Computed values

* C14H16N2O5S (P-1): r2SCAN+rVV10 shifted to the HSE06 gap RI (long-wavelength limit) 1.76, electronic contribution to the dielectric constant 3.10, RI at 589 nm 1.81, birefringence in the long-wavelength limit 0.429, optical birefringence at 589 nm 0.492, Abbe no. 20
* C14H24N2O16S2 (P-1): r2SCAN+rVV10 shifted to the HSE06 gap RI (long-wavelength limit) 1.70, electronic contribution to the dielectric constant 2.89, RI at 589 nm 1.74, birefringence in the long-wavelength limit 0.288, optical birefringence at 589 nm 0.329, Abbe no. 24
* Rb2Sr(TeO3)2 (R-3m): r2SCAN shifted to the HSE06 gap RI (long-wavelength limit) 1.77, electronic contribution to the dielectric constant 3.14, RI at 589 nm 1.81, birefringence in the long-wavelength limit 0.140, optical birefringence at 589 nm 0.157, Abbe no. 29
* C6H18N16O6 (P-1): r2SCAN+rVV10 shifted to the HSE06 gap RI (long-wavelength limit) 1.81, electronic contribution to the dielectric constant 3.28, RI at 589 nm 1.92, birefringence in the long-wavelength limit 0.570, optical birefringence at 589 nm 0.777, E_onset (direct absorption, α = 1/μm) 2.90 eV
* BaYFe2O5 (Pmma, no. 51): r2SCAN+U shifted to the HSE06 gap RI (long-wavelength limit) 2.16, electronic contribution to the dielectric constant 4.69, RI at 589 nm 2.28, birefringence in the long-wavelength limit 0.058, optical birefringence at 589 nm 0.104, E_onset (direct absorption, α = 1/μm) 2.35 eV
* YNb3S6 (P63/mcm, no. 193): r2SCAN shifted to the HSE06 gap RI (long-wavelength limit) 3.32, electronic contribution to the dielectric constant 11.0, RI at 589 nm 4.52, birefringence in the long-wavelength limit 0.556, optical birefringence at 589 nm 1.644, E_onset (direct absorption, α = 1/μm) 1.72 eV
* YMo16O44 (P1): r2SCAN+U shifted to the HSE06 gap RI (long-wavelength limit) 2.52, electronic contribution to the dielectric constant 6.37, RI at 589 nm 2.81, birefringence in the long-wavelength limit 0.168, optical birefringence at 589 nm 0.423, E_onset (direct absorption, α = 1/μm) 1.46 eV
* Bi3Te4O10Cl5 (C2/m, no. 12): r2SCAN+rVV10 shifted to the HSE06 gap RI (long-wavelength limit) 2.23, electronic contribution to the dielectric constant 4.99, RI at 589 nm 2.33, birefringence in the long-wavelength limit 0.143, optical birefringence at 589 nm 0.166, Abbe no. 18